Simulation summary

the reactant complex of the gas-phase oxidative addition Ru(cymene) + SiH2Cl2 → RuH(SiHCl2)(cymene), triplet; cymene: p-cymene; r2SCAN-D4//ωB97X-D3(BJ) (ωB97X-V for some structures) (remark: not checked against measurements); enthalpy at 298 K relative to the separated reactants -18.6 kJ/mol
oxygen vacancy with 2 incorporated hydrogen atoms near the interface of amorphous HfO2 on amorphous InGaZn4O7, 0.9 Å into the amorphous InGaZn4O7 from interface 2; HSE06 (remark: one site in one model; a metastable level; the passivant doesn't stay bonded at the defect; the defect moves or rebonds away from this site; includes a wider rearrangement of the stack; its depth differs with its charge; this method missed its lab check); transition level above valence band of amorphous InGaZn4O7 (+3/+2) 1.20 eV